DFT results

Ti4GaSiC2 (space group P-6m2, no. 187), fixed Ti4CdSiC2 cell by MS-PBEl -> density of states within about 0.2 eV of the Fermi level 0.384 states/eV per atom
ZrTaW (space group Imma) by PET-OMAD-S (machine-learned potential) -> volume 18.9 Å³ per atom